First-principles data

crystal; method; remark; reaction enthalpy at 298 K [eV]
the reaction Mo(C6H6)2(g) + 2 SiH3N(CH3)2(g) → MoSi2(s) + C6H6(g) + 2 CH3NCH2(g) + 3 C2H2(g) + 4 H2(g); CCSD(T) with measured sublimation enthalpies and rev-vdW-DF2's formation energy of the solid; -; 5.36
the reaction 1/4 [Al(N(CH3)2)3]2(g) + Cu(P(CH3)3)Cp(g) → Cu(s) + 1/2 Al(N(CH3)2)2Cp(g) + 1/2 CpH(g) + P(CH3)3(g) + 1/2 CH3NCH2(g); ωB97M(2) with measured sublimation enthalpies; the same calculation in ωB97M-V missed its lab check; 1.42
the reaction 5 MoF6(g) + 13 SiH3CH3(g) → Mo5Si3(s) + 10 SiF3CH3(g) + 18 H2(g) + 3 CH4(g); ωB97M(2) with measured sublimation enthalpies and rev-vdW-DF2's formation energy of the solid; the same calculation in ωB97M-V missed its lab check; -47.71